Calculated properties

Calculations on C diffusion in bulk Cu with RPBE+D4 (remark: the same calculation in r2SCAN missed its lab check) yield a migration barrier of the interstitial C of 1.23 eV. Calculations on C diffusion along the Ru(0001)/N-terminated TiN(111) coincidence interface (commensurate 16:13 interface supercell, rotated 13.9°, TiN strained 0.3%/0.3%) with r2SCAN meta-GGA (remark: this method missed its lab check; an idealized interface) yield a migration barrier of the interstitial C (along [2-1-10]) of 1.28 eV and a migration barrier of the interstitial C (along [01-10]) of 1.28 eV. Calculations on grain-boundary diffusion of C along the (11-24)[1-100] symmetric tilt boundary of hcp Ru with r2SCAN meta-GGA (remark: this method missed its lab check) yield a migration barrier of the interstitial C (along [1-100]) of 1.67 eV and a migration barrier of the interstitial C (along [22-4-3]) of 1.35 eV. With RPBE, we obtain for C diffusion along the coincidence interface of Ir(111) with TiN(001) (commensurate 16:11 interface supercell, rotated 4.3°, TiN strained 3.6%/0.3%) (remark: the same calculation in r2SCAN missed its lab check; an idealized interface) a migration barrier of the interstitial C (along [-101]) of 2.07 eV and a migration barrier of the interstitial C (along [1-21]) of 2.07 eV.